Calculated properties

| Compound | Space group | Functional | Remark | Result |
|---|---|---|---|---|
| BaCuCrAs2 | I-4m2 | PET-OMat-S (machine-learned potential) | - | elastic constant C44 28.93 GPa; Poisson's ratio (Hill average) 0.269; longitudinal speed of sound in a polycrystal 3.909 km/s; transverse speed of sound in a polycrystal 2.196 km/s; elastic Debye temperature 259.3 K |
| Cs4SSe | R-3m | r2SCAN | - | elastic constant C44 6.43 GPa; Poisson's ratio (Hill average) 0.333; longitudinal speed of sound in a polycrystal 2.407 km/s; transverse speed of sound in a polycrystal 1.204 km/s; elastic Debye temperature 110.8 K |
| HfTaSi | I4/mmm | MACE-MPA-0 (machine-learned potential) | - | elastic constant C44 97.81 GPa; Poisson's ratio (Hill average) 0.335 |
| chalcopyrite AgTlS2 | - | BEEF-vdW | - | elastic constant C44 17.50 GPa; Poisson's ratio (Hill average) 0.369; longitudinal speed of sound in a polycrystal 3.159 km/s; transverse speed of sound in a polycrystal 1.438 km/s; elastic Debye temperature 160.2 K |
| ScPdCuSn | F-43m | PBEsol | - | elastic constant C44 67.46 GPa; Poisson's ratio (Hill average) 0.384 |
| Th2NBiO | I-4m2 | MACE-MPA-0 (machine-learned potential) | - | elastic constant C44 31.47 GPa; Poisson's ratio (Hill average) 0.288; longitudinal speed of sound in a polycrystal 3.740 km/s; transverse speed of sound in a polycrystal 2.040 km/s; elastic Debye temperature 243.5 K |
| Sc4Ru3Ga | R-3m | SevenNet-l3i5 (machine-learned potential) | - | elastic constant C44 31.78 GPa; Poisson's ratio (Hill average) 0.400; longitudinal speed of sound in a polycrystal 4.974 km/s; transverse speed of sound in a polycrystal 2.030 km/s; elastic Debye temperature 266.0 K |
| CaGa2SnO6 | R-3 | SevenNet-0 (machine-learned potential) | - | elastic constant C44 31.53 GPa; highest zone-centre vibration of the computed cell 569.4 cm⁻¹; Poisson's ratio (Hill average) 0.299; longitudinal speed of sound in a polycrystal 5.923 km/s; transverse speed of sound in a polycrystal 3.171 km/s; elastic Debye temperature 443.8 K |
| Ag3Cu2 | P4/nmm | MACE-MPA-0 (machine-learned potential) | - | elastic constant C44 49.73 GPa; Poisson's ratio (Hill average) 0.364; longitudinal speed of sound in a polycrystal 3.689 km/s; transverse speed of sound in a polycrystal 1.708 km/s; elastic Debye temperature 228.9 K |
| FeCo2Pt | I-4m2 | EAM (force field) | - | elastic constant C44 91.37 GPa; Poisson's ratio (Hill average) 0.385; longitudinal speed of sound in a polycrystal 4.389 km/s; transverse speed of sound in a polycrystal 1.900 km/s; elastic Debye temperature 280.2 K |
| Rh8Sn | I4/mmm | PET-OMat-S (machine-learned potential) | - | elastic constant C44 120.7 GPa; Poisson's ratio (Hill average) 0.308; longitudinal speed of sound in a polycrystal 5.456 km/s; transverse speed of sound in a polycrystal 2.876 km/s; elastic Debye temperature 390.7 K |
| TaW8 | I4/mmm | SevenNet-0 (machine-learned potential) | - | elastic constant C44 27.02 GPa; Poisson's ratio (Hill average) 0.447; longitudinal speed of sound in a polycrystal 4.201 km/s; transverse speed of sound in a polycrystal 1.306 km/s; elastic Debye temperature 174.3 K |
| ordered GaTe0.5S0.5 | P63mc | PET-OMat-S+D3(BJ) (machine-learned potential) | - | elastic constant C44 7.66 GPa; Poisson's ratio (Hill average) 0.266 |
| LaMn6Sn4Ge2 | P6/mmm | MACE-MPA-0 (machine-learned potential) | - | elastic constant C44 57.47 GPa; Poisson's ratio (Hill average) 0.200; longitudinal speed of sound in a polycrystal 4.469 km/s; transverse speed of sound in a polycrystal 2.736 km/s; elastic Debye temperature 345.9 K |
| KHBr2 | I4/mcm | vdW-DF3-opt2 | - | elastic constant C44 6.26 GPa; Poisson's ratio (Hill average) 0.273; longitudinal speed of sound in a polycrystal 2.946 km/s; transverse speed of sound in a polycrystal 1.646 km/s; elastic Debye temperature 183.1 K |
| YbAsO4 | I41/amd | PBEsol | - | elastic constant C44 71.98 GPa; Poisson's ratio (Hill average) 0.308; longitudinal speed of sound in a polycrystal 5.905 km/s; transverse speed of sound in a polycrystal 3.112 km/s; elastic Debye temperature 446.1 K |
| Li3AcP2 | P-3m1 | HISS | - | elastic constant C44 44.57 GPa; Poisson's ratio (Hill average) 0.196; longitudinal speed of sound in a polycrystal 5.093 km/s; transverse speed of sound in a polycrystal 3.133 km/s; elastic Debye temperature 386.4 K |
| ZrVSb | I4/mmm | PET-OMAD-S (machine-learned potential) | - | elastic constant C44 43.34 GPa; Poisson's ratio (Hill average) 0.356; longitudinal speed of sound in a polycrystal 4.917 km/s; transverse speed of sound in a polycrystal 2.326 km/s; elastic Debye temperature 293.3 K |
| Zr2CoGa3 | P63/mmc | MACE-MPA-0 (machine-learned potential) | - | elastic constant C44 81.03 GPa; Poisson's ratio (Hill average) 0.288; longitudinal speed of sound in a polycrystal 5.709 km/s; transverse speed of sound in a polycrystal 3.116 km/s; elastic Debye temperature 410.6 K |
| Hf5Zr2N7 | I4/mmm | MACE-MPA-0 (machine-learned potential) | - | elastic constant C44 103.3 GPa; Poisson's ratio (Hill average) 0.299 |
| Fe7Co5Ni2 | P4/mmm | EAM (force field) | - | elastic constant C44 121.2 GPa; Poisson's ratio (Hill average) 0.340 |
| Pd7AlGe2 | I4/mmm | PET-MAD-S 1.6 (machine-learned potential) | - | elastic constant C44 67.25 GPa; Poisson's ratio (Hill average) 0.327; longitudinal speed of sound in a polycrystal 4.860 km/s; transverse speed of sound in a polycrystal 2.462 km/s; elastic Debye temperature 329.2 K |
| InSnBr3 | R-3 | PBEsol | - | elastic constant C44 4.22 GPa |
| Cu3In2 | P-3m1 | SevenNet-0 (machine-learned potential) | - | elastic constant C44 18.69 GPa; Poisson's ratio (Hill average) 0.425; longitudinal speed of sound in a polycrystal 3.526 km/s; transverse speed of sound in a polycrystal 1.273 km/s; elastic Debye temperature 167.0 K |
| Cd2SnGeAs4 | I-42m | PET-OMat-S (machine-learned potential) | - | elastic constant C44 30.95 GPa; Poisson's ratio (Hill average) 0.314; longitudinal speed of sound in a polycrystal 3.809 km/s; transverse speed of sound in a polycrystal 1.984 km/s; elastic Debye temperature 217.6 K |
| FeCo2Pt3Ni2 | P4mm | EAM (force field) | doubtful: it relaxed to a cell whose proportions differ from the given one's by over 8% | elastic constant C44 108.0 GPa; Poisson's ratio (Hill average) 0.380; longitudinal speed of sound in a polycrystal 4.390 km/s; transverse speed of sound in a polycrystal 1.931 km/s; elastic Debye temperature 282.7 K |
| Y2Hf2Ir3 | R-3m | MACE-MPA-0 (machine-learned potential) | - | elastic constant C44 55.38 GPa; Poisson's ratio (Hill average) 0.298; longitudinal speed of sound in a polycrystal 3.472 km/s; transverse speed of sound in a polycrystal 1.863 km/s; elastic Debye temperature 223.9 K |
| La4AuAg2Ga | R-3m | PET-OMAD-S (machine-learned potential) | - | elastic constant C44 7.57 GPa; Poisson's ratio (Hill average) 0.439; longitudinal speed of sound in a polycrystal 2.901 km/s; transverse speed of sound in a polycrystal 0.954 km/s; elastic Debye temperature 108.9 K |
| Zr4RhGe | I422 | SevenNet-0 (machine-learned potential) | - | elastic constant C44 13.99 GPa; Poisson's ratio (Hill average) 0.437; longitudinal speed of sound in a polycrystal 4.449 km/s; transverse speed of sound in a polycrystal 1.489 km/s; elastic Debye temperature 185.4 K |
| ZrPd4Al3 | R-3m | PET-OMat-S (machine-learned potential) | - | elastic constant C44 41.64 GPa; Poisson's ratio (Hill average) 0.367; longitudinal speed of sound in a polycrystal 4.946 km/s; transverse speed of sound in a polycrystal 2.267 km/s; elastic Debye temperature 303.1 K |
| Zr3O2 | R-3c | MACE-MPA-0 (machine-learned potential) | - | elastic constant C44 88.48 GPa; Poisson's ratio (Hill average) 0.314; longitudinal speed of sound in a polycrystal 6.557 km/s; transverse speed of sound in a polycrystal 3.414 km/s; elastic Debye temperature 461.9 K |
| MgScIrNi | F-43m | PBEsol | - | elastic constant C44 80.00 GPa; Poisson's ratio (Hill average) 0.341; longitudinal speed of sound in a polycrystal 4.786 km/s; transverse speed of sound in a polycrystal 2.351 km/s; elastic Debye temperature 318.9 K |